At the r2SCAN ΔSCF on HSE06 geometries level, a Si atom (bonded to 1 H at 1.52 Å, 1 O at 1.72 Å and 3 Si at 2.36 to 2.44 Å; bonded to the added H; 0.4 Å into the Si from the interface) at interstitial H (charge -1; 0.1 Å into the Si from the interface) in a stack of SiO$_{2}$/Si(110) (remark: atoms' shifts narrowly missed their lab check; one small model of the interface; the frozen core made Si's shifts 12% too large in test molecules) shows a core-level Si 2p binding-energy shift (relative to the same atom without the defect) of -0.92 eV.

At the PBEsol ΔSCF on r2SCAN geometries level, Ge on N's site in β-Si3N4 (P63/m) (charge +3, on the N site with 3 Si at 1.73 to 1.74 Å, atom: Si with 3 N at 1.71 to 1.75 Å, 1.7 Å from the defect) (remark: such values missed their lab check; the frozen core may make Si's shifts 10 to 20% too large) shows a core-level Si 2p binding-energy shift (relative to the perfect crystal) of 0.92 eV.

According to PBEsol ΔSCF on HSE06 geometries, a Si atom (bonded to 3 O at 1.64 to 1.68 Å and 1 Si at 2.56 Å; 1.3 Å from the defect's centre; 3.8 Å into the amorphous Si4O5N2 from the interface) at an O vacancy (charge 0; 2.7 Å into the amorphous Si4O5N2 from the interface) in a stack of Si4O5N2 on Si(001) (remark: atoms' shifts narrowly missed their lab check; one small model of the interface; the frozen core made Si's shifts 12% too large in test molecules; includes this model's interface dipole) has a core-level Si 2p binding-energy shift (relative to the mean line inside the Si without the defect) of 3.11 eV, an initial-state part of the Si 2p shift (relative to the mean line inside the Si without the defect) of 1.72 eV and a final-state (screening) part of the Si 2p shift (relative to the mean line inside the Si without the defect) of 1.39 eV.

According to PBEsol ΔSCF on r2SCAN geometries, the B-F pair (BC–FC) in 4H-SiC (4H polytype, charge +2, on the C site with 4 Si at 1.89 Å and the C site with 4 Si at 1.88 to 1.90 Å, atom: Si with 2 C at 1.82 to 1.83 Å and 1 B at 1.84 Å, 1.8 Å from the defect) (remark: such values missed their lab check; the frozen core may make Si's shifts 10 to 20% too large) has a core-level Si 2p binding-energy shift (relative to the same site in the perfect crystal) of 0.55 eV and a core-level Si 2p binding-energy shift (relative to the mean over Si's sites in the perfect crystal) of 0.53 eV.

At the HSE06 ΔSCF level, a Si atom (bonded to 3 N at 1.76 to 1.82 Å and 1 Si at 2.38 Å; 1.6 Å from the defect's centre; 6.0 Å into the amorphous Si3N4 from the interface) at an N vacancy (charge -1; 4.6 Å into the amorphous Si3N4 from the interface) in a stack of SiO2 on Si3N4 (remark: atoms' shifts narrowly missed their lab check; one small model of the interface; the frozen core made Si's shifts 12% too large in test molecules) shows a core-level Si 2p binding-energy shift (relative to the mean line inside the amorphous Si3N4 without the defect) of -1.10 eV.

According to HSE06 ΔSCF, a Si atom (bonded to 4 C at 1.83 to 1.89 Å; 2.7 Å from the defect's centre; 5.0 Å into the 4H-SiC from the interface) at interstitial C (charge +2; 7.3 Å into the 4H-SiC from the interface) in a stack of SiO$_{2}$/4H-SiC(11-20) interface (remark: atoms' shifts narrowly missed their lab check; one small model of the interface; the frozen core made Si's shifts 12% too large in test molecules) has a core-level Si 2p binding-energy shift (relative to the mean line inside the 4H-SiC without the defect) of 1.33 eV.

According to HSE06 ΔSCF on r2SCAN geometries, an Ir interstitial defect (Ir$_{\mathrm{i}}$) in diamond cubic Si (charge -1, atom: Si with 4 Si at 2.30 to 2.45 Å and 1 Ir at 2.37 Å, 2.4 Å from the defect) (remark: such values missed their lab check; one k-point can split like atoms by about 0.3 eV; the frozen core may make Si's shifts 10 to 20% too large) has a core-level Si 2p binding-energy shift (relative to the perfect crystal) of -0.46 eV.

According to HSE06 ΔSCF on r2SCAN geometries, the Zr-H pair (Zr$_{\mathrm{Si}}$–H$_{\mathrm{i}}$) in α-quartz SiO$_{2}$ (charge +1, atom: Si with 4 O at 1.58 to 1.70 Å, 2.3 Å from the defect) (remark: such values missed their lab check; the frozen core may make Si's shifts 10 to 20% too large) has a core-level Si 2p binding-energy shift (relative to the perfect crystal) of 1.43 eV.